* rock-salt MgS, S self-interstitial, at the allowed chemical potentials that minimize its formation energy: r²SCAN with HSE06 band edges defect formation energy at the valence band maximum (q = +2) 1.25 eV, defect formation energy at the valence band maximum (q = +1) 1.51 eV, defect formation energy at the valence band maximum (q = 0) 2.46 eV, defect formation energy at the valence band maximum (q = -1) 7.23 eV, defect formation energy at the valence band maximum (q = -2) 11.05 eV
* enargite Cu3AsS4, N-for-S substitution, Wyckoff position 2a at (0, 0.16, 0.37), chemical potentials most favourable to the defect: r²SCAN with HSE06 band edges (remark: further charges may be stable) defect formation energy at the valence band maximum (q = -1) 3.46 eV
* magnesium cadmium zinc telluride MgCdZn2Te4 in I-42m, #121, Co-for-Mg substitution, at the allowed chemical potentials that minimize its formation energy: r²SCAN+rVV10 with HSE06 band edges (remark: further charges may be stable) defect formation energy at the valence band maximum (q = +2) 1.23 eV, defect formation energy at the valence band maximum (q = +1) 0.49 eV, defect formation energy at the valence band maximum (q = 0) 0.36 eV, defect formation energy at the valence band maximum (q = -1) 1.98 eV, defect formation energy at the valence band maximum (q = -2) 5.13 eV
* Na2RbBO3 in Pmmn, #59, Na vacancy, at the allowed chemical potentials that minimize its formation energy: r²SCAN with HSE06 band edges (remark: further charges may be stable) defect formation energy at the valence band maximum (q = 0) 0.83 eV, defect formation energy at the valence band maximum (q = -1) 2.23 eV
* ThOSe in P4/nmm, #129, antisite O on the Se sublattice, at the allowed chemical potentials that minimize its formation energy: r²SCAN with HSE06 band edges defect formation energy at the valence band maximum (q = 0) 1.75 eV
* strontium calcium telluride SrCa3Te4 in Cmmm, #65, F-for-Te substitution, lattice site 4h, frac. coords 0.26 0 0.5, in the growth limit where the defect forms most readily: r²SCAN+rVV10 with HSE06 band edges defect formation energy at the valence band maximum (q = +1) -0.80 eV, defect formation energy at the valence band maximum (q = 0) 1.47 eV
* 4H-SiC in P63mc, #186, Be-for-C substitution, Wyckoff position 2a at (0, 0, 0.19), chemical potentials most favourable to the defect: r²SCAN with HSE06 band edges (remark: further charges may be stable) defect formation energy at the valence band maximum (q = -2) 9.60 eV
* La2MgZnTe5 in Cmc21, Ca on La's site, site 4a at 0 0.11 0, in the growth that favours it most: r²SCAN+rVV10 with HSE06 band edges defect formation energy at the valence band maximum (q = 0) 1.10 eV, defect formation energy at the valence band maximum (q = -1) 1.12 eV
* Ca4LaO10B3 in Cm, #8, N-for-O substitution, 4b lattice site, (x, y, z) = (0.32, 0.27, 0.95), growth limit where this defect forms most easily: r²SCAN with HSE06 band edges defect formation energy at the valence band maximum (q = +2) 1.88 eV, defect formation energy at the valence band maximum (q = +1) 1.44 eV, defect formation energy at the valence band maximum (q = 0) 2.16 eV, defect formation energy at the valence band maximum (q = -1) 4.68 eV
* ZnSeO3 in Pnma, #62, Cl-for-O substitution, 8d site (0.19, 0.08, 0.37), growth conditions most favorable to the defect: r²SCAN with HSE06 band edges defect formation energy at the valence band maximum (q = +1) -0.02 eV, defect formation energy at the valence band maximum (q = 0) 3.00 eV, defect formation energy at the valence band maximum (q = -1) 6.81 eV
* Sn8Ba13Si6As22 in I-42m, #121, P-for-Si substitution, Wyckoff position 4d (0, 0.5, 0.25), growth conditions most favorable for the defect: r²SCAN+rVV10 with HSE06 band edges (remark: further charges may be stable) defect formation energy at the valence band maximum (q = +1) 0.20 eV, defect formation energy at the valence band maximum (q = -1) 2.33 eV
* Bi2Mg4O9 in P-3c1, interstitial Mg, in equilibrium with the phases into which the crystal would decompose: r²SCAN with HSE06 band edges (remark: further charges may be stable) defect formation energy at the valence band maximum (q = +2) -2.34 eV
* magnesium mercury sulfide MgHg3S4 in P-43m, #215, Li-for-Hg substitution, at the allowed chemical potentials that minimize its formation energy: r²SCAN+rVV10 with HSE06 band edges defect formation energy at the valence band maximum (q = +1) 0.47 eV, defect formation energy at the valence band maximum (q = -1) 1.06 eV
* platinum tin sulfide Pt2SnS6 in C2/m, #12, S self-interstitial, at the allowed chemical potentials that minimize its formation energy: r²SCAN+rVV10 with HSE06 band edges (remark: further charges may be stable) defect formation energy at the valence band maximum (q = 0) 1.26 eV, defect formation energy at the valence band maximum (q = -1) 3.83 eV, defect formation energy at the valence band maximum (q = -2) 5.33 eV
* magnesium cadmium selenide MgCdSe2 in R3m, #160, Se vacancy, Wyckoff position 3a at (0, 0, 0.88), chemical potentials most favourable to the defect: r²SCAN+rVV10 with HSE06 band edges defect formation energy at the valence band maximum (q = +2) -0.47 eV, defect formation energy at the valence band maximum (q = +1) 1.01 eV, defect formation energy at the valence band maximum (q = 0) 1.59 eV, defect formation energy at the valence band maximum (q = -1) 4.07 eV, defect formation energy at the valence band maximum (q = -2) 6.74 eV
* scandium indium oxide Sc2In4O9 in P-3c1, #165, F-for-O substitution, at (0.04, 0.36, 0.92), Wyckoff 12g, synthesis conditions most conducive to this defect: r²SCAN with HSE06 band edges defect formation energy at the valence band maximum (q = +1) -2.67 eV, defect formation energy at the valence band maximum (q = 0) 1.31 eV